Calculated properties

At the DFT (PBEsol) level, monoclinic Pb₂SiGe₂ [Cm] shows a Debye temperature derived from elastic moduli of 191.7 K.

According to PET-OMat-S (machine-learned potential), monoclinic Sc₄Zr₂Pd₅Pt [C2/m] has a Debye temperature derived from elastic moduli of 269.5 K.